DFT results

r2SCAN+rVV10 run on wurtzite-structured AlN(0001) thin film with cobalt (0001) top and bottom electrodes shorted together, 8 cation planes thick, hcp Co strained to fit the film, abrupt single-domain model, at the interface that the polarization points toward (remark: not checked against measurements; an electrode reconstructed) finished: areal density of contacts from the film's Al to the electrode's Co = 29.2 per nm², shortest length of contacts from the film's Al to the electrode's Co = 2.48 Å, mean length of contacts from the film's Al to the electrode's Co = 2.74 Å
r2SCAN+rVV10 run on (0001)-oriented wurtzite Al₀.₇₅Sc₀.₂₅N between short-circuited silicon-terminated CoSi₂(111) electrodes, 8 cation planes thick, ordered alloy with zigzag chains of the rarer cation, fluorite-type CoSi2 strained to fit the film, abrupt single-domain model, at the interface that the polarization points toward (remark: not checked against measurements; an electrode reconstructed) finished: areal density of contacts from the film's Al to the electrode's Co = 2.8 per nm², shortest length of contacts from the film's Al to the electrode's Co = 2.96 Å, mean length of contacts from the film's Al to the electrode's Co = 2.96 Å, areal density of contacts from the film's Sc to the electrode's Co = 8.4 per nm², shortest length of contacts from the film's Sc to the electrode's Co = 3.21 Å, mean length of contacts from the film's Sc to the electrode's Co = 3.27 Å